DFT results

formula; symmetry; functional; ΔE_f [eV per atom]
As1 Li3 Na6; Pmmn; DFT-PBE; -0.2
Sc2Co4NiZn3; R-3m; DFT-r2SCAN; -0.1